Simulation summary

With r2SCAN meta-GGA, we obtain for ScHfPd6 (P4/mmm) (remark: metallic, and in good metals electrons carry most of the heat) a ratio of bulk to shear moduli (K/G) of 2.12, a longitudinal speed of sound of 5.03 km/s, a sound velocity vT (shear mode) of 2.70 km/s, an average sound velocity of 3.02 km/s, a Debye temperature of 359 K and a minimum lattice thermal conductivity of 0.93 W/(m·K).
With r2SCAN meta-GGA, we obtain for Pd2AgCd3 (P4/mmm) a mean Bader atomic volume of palladium of 18.0 Å3, a mean Bader atomic volume of silver of 19.2 Å3 and a mean Bader atomic volume of cadmium of 16.7 Å3.
With r2SCAN meta-GGA, we obtain for CaEu2TeO6 (R-3) a magnetic moment per atom of 1.4 μ_B/atom.
With r2SCAN meta-GGA, we obtain for NaPa2WO8 (Cmmm) a magnitude of ms(W) with SOC of 0.32 Bohr magnetons and a net spin magnetisation including spin-orbit coupling of 0.89 μB per formula unit.
Calculations on UCr4C4 (I4/m) with r2SCAN meta-GGA yield a (ρλ)_max (worst transport axis) of 33.9 ×10⁻¹⁶ Ω m².
Calculations on BiPt3O8 (P63mc) with r2SCAN meta-GGA yield an absorption cross section per unit volume of a small sphere in water from 400 to 700 nm of 5.8 μm²/μm³ and an absorption cross section per unit volume of a small sphere in water from 700 to 1350 nm of 6.0 μm²/μm³.
With r2SCAN meta-GGA, we obtain for Y4GaGeN (Cmcm) an Y 4d electron count per atom (filled states) of 1.8, an occupied Y 4d band center relative to the Fermi level of -2.48 eV, a Ga 4s electron count per atom (filled states) of 1.2, an occupied Ga 4s band center relative to the Fermi level of -6.24 eV, a Ga 4p electron count per atom (filled states) of 2.7 and an occupied Ga 4p band center relative to the Fermi level of -1.44 eV.
With r2SCAN meta-GGA, we obtain for Ca2Zn6Sn (P-3m1) a Zn 3d electron count per atom (filled states) of 10, an occupied Zn 3d band center relative to the Fermi level of -7.67 eV, a Sn 5s electron count per atom (filled states) of 1.7, an occupied Sn 5s band center relative to the Fermi level of -7.78 eV, a Sn 5p electron count per atom (filled states) of 4.2 and an occupied Sn 5p band center relative to the Fermi level of -2.89 eV.
Calculations on Ca2Pt4SnSi3 (P-4m2) with r2SCAN meta-GGA (remark: metallic, and in good metals electrons carry most of the heat) yield a ratio of bulk to shear moduli (K/G) of 3.68, a longitudinal speed of sound of 4.31 km/s, a sound velocity vT (shear mode) of 1.92 km/s, an average sound velocity of 2.17 km/s, a Debye temperature of 244 K and a minimum lattice thermal conductivity of 0.65 W/(m·K).
Calculations on Pb(HF)2(AsF6)2 (P-1) with r2SCAN+rVV10 shifted to the HSE06 gap yield a direct absorption onset at α = 1 μm⁻¹ of 7.35 eV, a theoretical excess of the optical onset over the energy gap of 0.03 eV, a direct absorption onset at α = 10 μm⁻¹ of 7.47 eV, an α_direct at λ = 589 nm of 0.00 per μm and an ideal PCE at 0.5 μm absorber thickness (direct transitions only) of 0.0 %.
Calculations on Te3Se (Pmmn) with r2SCAN+rVV10 yield a (ρλ)_max (worst transport axis) of 82.5 ×10⁻¹⁶ Ω m².
Calculations on Mn2Ga3 (P-3m1) with r2SCAN meta-GGA yield a net magnetization of 0.96 T and an electron spin polarisation at εF of -33 %.
Calculations on Ca5Pt4Au (P4/mmm) with r2SCAN meta-GGA yield a bare plasma frequency ωpl of 4.55 eV, a Fermi-surface rms average of vF of 9.53 ×10⁵ m/s, a ρλ of 23.9 ×10⁻¹⁶ Ω m², a minimum plasma frequency of 4.11 eV, an ωp,max of 4.75 eV and a resistivity–mean free path product along the best axis of 22.0 ×10⁻¹⁶ Ω m².
With r2SCAN meta-GGA, we obtain for Ti2VSn (Ama2) a heat of formation of -0.3 eV/atom.
With r2SCAN+rVV10 shifted to the HSE06 gap, we obtain for Ca4SiBr4 (C2/m) an index of refraction at 589 nm along a principal axis tilted 26° from a of 2.70, a refractive index at 589 nm at 55° to the c axis of 2.82 and a refractive index for 589 nm light polarised parallel to the b-axis of 2.89.
With r2SCAN+rVV10 shifted to the HSE06 gap, we obtain for C8H9NO6 (Pc) a direct absorption onset at α = 1 μm⁻¹ of 5.37 eV, a theoretical excess of the optical onset over the energy gap of 0.27 eV, a direct absorption onset at α = 10 μm⁻¹ of 5.56 eV, an α_direct at λ = 589 nm of 0.00 per μm and an ideal PCE at 0.5 μm absorber thickness (direct transitions only) of 0.0 %.